| formula | symmetry | theory | result |
|---|---|---|---|
| NpCsSbO6 | Imma, no. 74 | DFT (r2SCAN) | electron density of states mass 1.0 m_e; effective density of conduction states at 300 K 2.6e+19 per cm³; distance to the next conduction band of its spin 0.26 eV; hole density of states mass 39 m_e; effective density of valence states at 300 K 6e+21 per cm³; distance to the next valence band of its spin 0.21 eV |
| U2Li3NaSe6 | C2/m, no. 12 | DFT (r2SCAN) | field gradient Vzz (Na) 0.20 ×10²¹ V/m²; field gradient's asymmetry (Na) 0.85; quadrupole coupling size (Na) 0.494 MHz; highest NQR line (Na) 0.275 MHz |
| Mn2RuZnN | P4/mmm | DFT (r2SCAN) | states at the Fermi level 0.61 per eV per atom |
| MnV4Se8 | F-43m | DFT (r2SCAN) | energy of formation -0.94 eV per atom |